BN in F-43m, No. 216, Mg_i center, neutral by r²SCAN => on-site force constant of Mg along the softest direction 29.7 eV/Å², Mg self-force constant in the principal direction of intermediate stiffness 30.7 eV/Å², maximum principal value of the onsite force-constant tensor Φii of the magnesium atom 60.8 eV/Å²